formula & case & method & remark & dissociation energy (T = 0 K) [eV] \\
\hline
dissociation of gas-phase MoOS⁺ into MoO⁺ and S & - & ωB97M-V//ωB97X-D3(BJ) & not checked against measurements; a ground state's spin is unsure & 3.84 \\
the gas-phase dissociation TeF3⁺ → TeF2⁺ + F & - & ωB97M-V//ωB97X-D3(BJ) & not checked against measurements & 3.97 \\
gas-phase dissociation BMe2(iPr)⁺ → BMe(iPr)⁺ + CH3 & - & ωB97M-V//ωB97X-D3(BJ) & not checked against measurements & 1.30 \\
dissociation of CoF(OH)⁺ into CoF and OH⁺ in the gas phase & - & ωB97M-V//ωB97X-D3(BJ) & not checked against measurements; a ground state's spin is unsure; spin-contaminated & 6.95 \\
formation of the Br⁺ fragment ion from gaseous CoBr(CO)⁺ by neutral loss of Co(CO) & - & ωB97M-V//ωB97X-D3(BJ) & not checked against measurements; spin-contaminated & 7.12 \\
formation of CF$_2$ICF$_2$⁺ by gas-phase elimination of atomic I from the rearranged molecular ion CF$_2$ICF$_2$I⁺ & parent molecule: tetrafluoro-1,2-diiodoethane & ωB97M-V//ωB97X-D3(BJ) & not checked against measurements & 1.04 \\
gas-phase dissociation Si(nPr)Cl2⁻ → Si(nPr)Cl + Cl⁻ & - & ωB97M-V//ωB97X-D3(BJ) & not checked against measurements & 2.01 \\
the gas-phase dissociation GaMe2(tBu)⁺ → GaMe(tBu) + CH3⁺ & - & ωB97M-V//ωB97X-D3(BJ) & not checked against measurements & 5.43 \\
the gas-phase dissociation SiMe3(O2CH)⁻ → SiMe2(O2CH)⁻ (rearranged) + CH3 & - & ωB97M-V//ωB97X-D3(BJ) & not checked against measurements; the ion is at best metastable & 1.59 \\
formation of the Br⁺ fragment ion from gaseous LaBr$_3$⁺ by neutral loss of LaBr$_2$ & - & ωB97M-V//ωB97X-D3(BJ) & not checked against measurements & 6.93 \\
gas-phase dissociation Mn(MeCp)(CO)⁻ → Mn(MeCp)⁻ + CO & - & ωB97M-V//ωB97X-D3(BJ) & not checked against measurements; spin-contaminated & 0.41 \\
gas-phase dissociation Co(NMe2)⁺ → Co⁺ + NMe2 & - & ωB97M-V//ωB97X-D3(BJ) & not checked against measurements & 2.94 \\